* Fe3CuN in Pm-3m: PBE net spin moment 1.39 μB/atom
* rhombohedral Mn$_{3}$NiAc$_{4}$O$_{12}$ in R-3, No. 148: r2SCAN+U crystallographic density D$_{x}$ 8.88 g/cc, energy above the convex hull of competing phases 0 meV per atom